Q: What does HSE06+D3 give for a 2D sheet of AlGaSeS (No. 156) (1 monolayer) (remark: doubtful)?
A: The ionization energy is 6.1 eV.

Task: estimate the r2SCAN+D3(BJ)-ATM result for the (010) surface of In5P4Sb (Cm) (6.4 Å film).
Answer: ionization energy 5.2 eV

Task: estimate the HISS+SOC result for the (010) surface of In3BAs2Sb2 (Cm) (6.3 Å film).
Answer: ionization energy 5.3 eV

Q: What does r2SCAN+rVV10 give for the (11-20) surface of In4PAsSb2 (P3m1) (4.4 Å film)?
A: The ionization energy is 5.4 eV.